[r2SCAN] hexagonal ordered Hf0.5Zr0.5Cu2Al (P-6m2, No. 187): plasma frequency = 3.70 eV, rms Fermi velocity = 4.92 ×10⁵ m/s, resistivity times mean free path = 18.3 ×10⁻¹⁶ Ω m², lowest plasma frequency = 3.63 eV, highest plasma frequency = 3.84 eV, resistivity times mean free path along best axis = 15.4 ×10⁻¹⁶ Ω m²
[r2SCAN] tetragonal Y5Au2In (I4/mcm, No. 140): magnetisation = 0.032 T, spin polarisation at Fermi level = 1 %
[r2SCAN] tetragonal TiCuAl2 (P4/mmm, No. 123): mean interband ε2 from 800 to 2500 nm = 22
[r2SCAN] orthorhombic Y3MgN (Cmmm, No. 65): field gradient Vzz (Mg) = 0.77 ×10²¹ V/m², field gradient's asymmetry (Mg) = 0.15, quadrupole coupling size (Mg) = 3.73 MHz, highest NQR line (Mg) = 1.11 MHz, field gradient Vzz (N) = -0.36 ×10²¹ V/m², field gradient's asymmetry (N) = 0.12
[r2SCAN] Hf4GeC2As (P-6m2): resistivity times mean free path along worst axis = 48.7 ×10⁻¹⁶ Ω m²
[r2SCAN] orthorhombic Zr4Co3Ir (Pmmm, No. 47): states at Fermi level with spin-orbit coupling = 0.59 per eV per atom, cohesive energy with spin-orbit coupling = 5.81 eV/atom
[r2SCAN] cubic Sc2IrGa (Fm-3m, No. 225): reflectance (450 nm) = 39 %, reflectance (550 nm) = 29 %, reflectance (633 nm) = 42 %, reflectance (650 nm) = 46 %
[r2SCAN] rhombohedral Li3In3RhO8 (R-3m, No. 166): electron density of states mass = 1.6 m_e, effective density of conduction states at 300 K = 5.3e+19 per cm³, distance to the next conduction band of its spin = 2.64 eV, distance to the conduction bottom of the other spin = 2.18 eV, hole mass = 8.4 m_e, hole density of states mass = 9.2 m_e